## zinc-blende InAs (space group F-43m), F on As's site
r²SCAN+rVV10 results
Bader charge of the F atom (defect charge +2): -0.80 e
Bader charge of the F atom (defect charge 0): -0.84 e

## GaP, F at an interstitial site
r2SCAN results
Bader charge of the F atom (defect charge +1): -0.83 e
Bader charge of the F atom (defect charge -1): -0.84 e

## normal spinel MgAl₂O₄, F at an interstitial site
r2SCAN results
Bader charge of the F atom (defect charge +1): -0.93 e
Bader charge of the F atom (defect charge -1): -0.91 e

## orthorhombic GeSe, substitutional F impurity at the Se site
r²SCAN+rVV10 results
Bader charge of the F atom (defect charge +1): -0.77 e
Bader charge of the F atom (defect charge -1): -0.79 e